DFT results

[rev-vdW-DF2] SiH2Cl adsorbed on Co/Si-terminated CoSi(100) precovered with 2.6 acac per nm², 1.56 nm² cell, acac: acetylacetonate: shortest bond from adsorbate Si to surface Co = 2.21 Å, shortest bond from adsorbate Si to surface Si = 2.72 Å, shortest bond from adsorbate H to surface Co = 1.54 Å, longest Si-H bond length within the adsorbate = 1.75 Å, Si-Cl bond length within the adsorbate = 2.13 Å